Simulation summary

[SCAN] chromium(III) chloride, free-standing 2D crystal: net moment = 0.75 μB per atom
[PBE] Sr2SbVO6 (space group Pm): net moment = 0.07 μB per atom
[PBE] Pd5Ni (space group P-3m1), (10-10) surface, 4.8 Å film: net moment = 0.31 μB per atom
[PBEsol] C14 ZrMn2(10-10) surface, 4.2 Å film: net moment = 1.00 μB per atom